gaseous CrO2Et2, name: diethyldioxochromium
functional: ωB97X-D3(BJ)
Cr–O distance (center to ligand): 1.547 angstrom
Cr–C distance (center to ligand): 1.961 angstrom
C-Cr-C bond angle: 114 deg
smallest carbon–chromium–oxygen angle: 107 deg
widest C–Cr–O angle: 108 deg
O-Cr-O bond angle: 113 deg